| compound | space group | case | functional | result |
|---|---|---|---|---|
| trigonal HfVBr₆ | P3̄1m | at 600 K | r²SCAN+U+rVV10 | lattice thermal conductivity 1.1 W/m-K; lattice thermal conductivity κ_pure of isotopically pure material 1.1 W/m-K; lattice thermal conductivity κ_L for 100 nm grains 0.95 W/m-K; phononic thermal diffusivity 0.83 mm²/s; constant-volume volumetric heat capacity ρc_v 1.37 MJ/(m³ K); heat-capacity-weighted anharmonic linewidth-to-frequency ratio in percent 5.6 |
| orthorhombic trilithium vanadate | Pnma | at 300 K | DFT-r2SCAN | a-axis phonon thermal conductivity κ_ph 10 W/m-K; b-axis lattice thermal conductivity 14 W/m-K; lattice thermal conductivity along the c axis 13 W/m-K |
| Zn3CrN4 | Pmn21 | at 600 K | DFT-r2SCAN | a-axis phonon thermal conductivity κ_ph 13 W/m-K; b-axis lattice thermal conductivity 12 W/m-K; lattice thermal conductivity along the c axis 13 W/m-K |
| monoclinic AgAuTeS₃ | P2₁/m | at 300 K | DFT-r2SCAN | lattice thermal conductivity 2.0 W/m-K; lattice thermal conductivity κ_pure of isotopically pure material 2.0 W/m-K; lattice thermal conductivity κ_L for 100 nm grains 1.3 W/m-K; phononic thermal diffusivity 1.2 mm²/s; constant-volume volumetric heat capacity ρc_v 1.64 MJ/(m³ K); heat-capacity-weighted anharmonic linewidth-to-frequency ratio in percent 3.4 |